{"formula": "germanium monoselenide", "case": "2D form, uniaxial strain of +2.4% parallel to the shortest primitive vector", "xc": "GGA-PBEsol", "energy relative to the unstrained cell [meV/atom]": 2.813, "uniaxial stress, positive in tension [N/m]": 0.998}